Computed values

Within r2SCAN, the (111) surface of TiRh2Cu (P42/mmc) is found to have a surface energy of 2.37 J/m2.
The (110) surface of Zn2OH(OH) (Pmn21) was studied in r2SCAN, where its surface energy equals 0.78 J/m2.
Sc$_3$N$_2$H$_3$(0001) surface (#166) was studied in r2SCAN, where its surface energy equals 0.74 J/m2.
Within r2SCAN+rVV10, the (110) surface of In2SbP (I-42d) is found to have a surface energy of 0.66 J/m2.
Ag$_2$CuPO$_4$(101) surface (#1) was studied in r2SCAN, where its surface energy equals 0.51 J/m2.
Within r2SCAN+rVV10, the (111) surface of Zn2GaGeSiAs5 (C2221) (remark: may be polar) is found to have a surface energy of 0.96 J/m2.
HfTa$_2$C(10-17) surface (#166) was studied in r2SCAN, where its surface energy equals 2.48 J/m2.
Within r2SCAN, the (2-1-12) surface of YAg3Sc2S6 (P31m) is found to have a surface energy of 0.51 J/m2.